Task: estimate the r²SCAN result for Ti₃Cu₄In₂ (P-3m1, #164).
Answer: interband imaginary permittivity ε″ at 0.5 eV 37, interband imaginary permittivity ε″ at 0.75 eV 33, interband imaginary permittivity ε″ at 1 eV 25, interband imaginary permittivity ε″ at 1.25 eV 22, interband imaginary permittivity ε″ at 1.5 eV 24 and interband imaginary permittivity ε″ at 2 eV 19

Task: estimate the r²SCAN result for Pt2Au (I4/mmm).
Answer: interband imaginary permittivity ε″ at 0.5 eV 97, interband imaginary permittivity ε″ at 0.75 eV 69, interband imaginary permittivity ε″ at 1 eV 53, interband imaginary permittivity ε″ at 1.25 eV 39, interband imaginary permittivity ε″ at 1.5 eV 29 and interband imaginary permittivity ε″ at 2 eV 19

Task: estimate the r²SCAN result for ScAlGe₂ (I4/mmm, #139).
Answer: interband imaginary permittivity ε″ at 0.5 eV 97, interband imaginary permittivity ε″ at 0.75 eV 55, interband imaginary permittivity ε″ at 1 eV 39, interband imaginary permittivity ε″ at 1.25 eV 37, interband imaginary permittivity ε″ at 1.5 eV 34 and interband imaginary permittivity ε″ at 2 eV 32

Task: estimate the r²SCAN result for CaTiVIr2 (I-4m2).
Answer: interband imaginary permittivity ε″ at 3 eV 11 and interband imaginary permittivity ε″ at 5 eV 16

Task: estimate the r²SCAN result for LaZn₂Ga₄ (Cmmm, #65).
Answer: interband imaginary permittivity ε″ at 3 eV 16 and interband imaginary permittivity ε″ at 5 eV 5.6

Q: What does r²SCAN give for La₂Rh₅As₂ (P4/mmm, #123)?
A: The interband imaginary permittivity ε″ at 3 eV is 11 and the interband imaginary permittivity ε″ at 5 eV is 7.3.

Q: What does r2SCAN+rVV10 give for RhTe₅ (Cmmm, #65)?
A: The interband imaginary permittivity ε″ at 3 eV is 8.3 and the interband imaginary permittivity ε″ at 5 eV is 3.7.

Task: estimate the r²SCAN result for MgPt₂Al₉ (I4₁/amd, #141).
Answer: interband imaginary permittivity ε″ at 3 eV 16 and interband imaginary permittivity ε″ at 5 eV 5.7

Task: estimate the r²SCAN result for MnNi₂Rh (I-4m2, #119).
Answer: interband imaginary permittivity ε″ at 0.5 eV 158, interband imaginary permittivity ε″ at 0.75 eV 74, interband imaginary permittivity ε″ at 1 eV 45, interband imaginary permittivity ε″ at 1.25 eV 38, interband imaginary permittivity ε″ at 1.5 eV 32 and interband imaginary permittivity ε″ at 2 eV 33

Task: estimate the r²SCAN result for NbAgZn₂ (P4/mmm, #123).
Answer: interband imaginary permittivity ε″ at 3 eV 18 and interband imaginary permittivity ε″ at 5 eV 9.2

Q: What does r²SCAN give for Zr₂Ag (Cmcm, #63)?
A: The interband imaginary permittivity ε″ at 0.5 eV is 70, the interband imaginary permittivity ε″ at 0.75 eV is 53, the interband imaginary permittivity ε″ at 1 eV is 42, the interband imaginary permittivity ε″ at 1.25 eV is 38, the interband imaginary permittivity ε″ at 1.5 eV is 31 and the interband imaginary permittivity ε″ at 2 eV is 22.

Task: estimate the r²SCAN result for Y₂PdGe (Amm2, #38).
Answer: interband imaginary permittivity ε″ at 3 eV 8.4 and interband imaginary permittivity ε″ at 5 eV 9.4

Q: What does r²SCAN give for Hf7As2P2 (Imm2)?
A: The interband imaginary permittivity ε″ at 0.5 eV is 48, the interband imaginary permittivity ε″ at 0.75 eV is 47, the interband imaginary permittivity ε″ at 1 eV is 29, the interband imaginary permittivity ε″ at 1.25 eV is 25, the interband imaginary permittivity ε″ at 1.5 eV is 24 and the interband imaginary permittivity ε″ at 2 eV is 18.

Q: What does r²SCAN give for ScCu2AgGa2 (P-3m1)?
A: The interband imaginary permittivity ε″ at 3 eV is 9.9 and the interband imaginary permittivity ε″ at 5 eV is 6.2.

Q: What does r²SCAN give for Nb₁₄MoGa (P4/mmm, #123)?
A: The interband imaginary permittivity ε″ at 0.5 eV is 110, the interband imaginary permittivity ε″ at 0.75 eV is 77, the interband imaginary permittivity ε″ at 1 eV is 52, the interband imaginary permittivity ε″ at 1.25 eV is 40, the interband imaginary permittivity ε″ at 1.5 eV is 34 and the interband imaginary permittivity ε″ at 2 eV is 22.

Task: estimate the r²SCAN result for Nb₃V₈Pt (R3m, #160).
Answer: interband imaginary permittivity ε″ at 0.5 eV 79, interband imaginary permittivity ε″ at 0.75 eV 62, interband imaginary permittivity ε″ at 1 eV 54, interband imaginary permittivity ε″ at 1.25 eV 52, interband imaginary permittivity ε″ at 1.5 eV 40 and interband imaginary permittivity ε″ at 2 eV 34

Task: estimate the r²SCAN result for CaUP₂ (R-3m, #166).
Answer: interband imaginary permittivity ε″ at 3 eV 12 and interband imaginary permittivity ε″ at 5 eV 5.4

Task: estimate the r²SCAN result for Ir₃Te₄Se₂ (C2/m, #12).
Answer: interband imaginary permittivity ε″ at 3 eV 18 and interband imaginary permittivity ε″ at 5 eV 9.3

Task: estimate the r²SCAN result for Ca₂Yb(BO₃)₂ (C2/m, #12).
Answer: interband imaginary permittivity ε″ at 3 eV 0.99 and interband imaginary permittivity ε″ at 5 eV 0.24

Task: estimate the r²SCAN result for Sr₂Ni₂As₂N (C2/m, #12).
Answer: interband imaginary permittivity ε″ at 3 eV 4.7 and interband imaginary permittivity ε″ at 5 eV 6.3

Task: estimate the r²SCAN result for ScHf4N4 (I4/m).
Answer: interband imaginary permittivity ε″ at 0.5 eV 66, interband imaginary permittivity ε″ at 0.75 eV 45, interband imaginary permittivity ε″ at 1 eV 35, interband imaginary permittivity ε″ at 1.25 eV 29, interband imaginary permittivity ε″ at 1.5 eV 22 and interband imaginary permittivity ε″ at 2 eV 21

Q: What does r²SCAN give for Ca₂YMg₂ (Cmmm, #65)?
A: The interband imaginary permittivity ε″ at 3 eV is 7.7 and the interband imaginary permittivity ε″ at 5 eV is 3.2.

Q: What does r²SCAN give for ScNiRuGa (F-43m, #216)?
A: The interband imaginary permittivity ε″ at 0.5 eV is 73, the interband imaginary permittivity ε″ at 0.75 eV is 65, the interband imaginary permittivity ε″ at 1 eV is 45, the interband imaginary permittivity ε″ at 1.25 eV is 30, the interband imaginary permittivity ε″ at 1.5 eV is 19 and the interband imaginary permittivity ε″ at 2 eV is 14.

Q: What does r²SCAN give for Ti₄Ru₅Al (P4/mmm, #123)?
A: The interband imaginary permittivity ε″ at 0.5 eV is 23, the interband imaginary permittivity ε″ at 0.75 eV is 14, the interband imaginary permittivity ε″ at 1 eV is 6.6, the interband imaginary permittivity ε″ at 1.25 eV is 10, the interband imaginary permittivity ε″ at 1.5 eV is 22 and the interband imaginary permittivity ε″ at 2 eV is 31.